## cluster of 3 Re atoms on the 2×1-reconstructed Si(100) surface with one H adsorbed on each dimer atom, best structure found, including reacted configurations
PBEsol results
remark: the same calculation in r2SCAN+rVV10 missed its lab check; an atom lies within the surface; may include a change of the surface itself; it reacts with the surface, and a lower structure may well be missing
energy per atom to break the cluster up completely into isolated adatoms on the surface: 0.59 eV

## a 6-atom Ta cluster on monolayer MoSe2, lowest form found, unreacted with the surface
r²SCAN+rVV10 results
remark: this method missed its lab check; rests on an intact structure that is metastable against reacting with the surface
energy per atom to break the cluster up completely into isolated adatoms on the surface: 3.03 eV
per-atom energy with the bulk metal as zero: 2.77 eV
E_b/n relative to isolated gas-phase atoms (positive = bound): 5.53 eV
reaction energy for dissociation into adsorbed fragments of 4 and 2 atoms: 6.19 eV
reaction energy for dissociation into adsorbed fragments of 3 and 3 atoms: 5.73 eV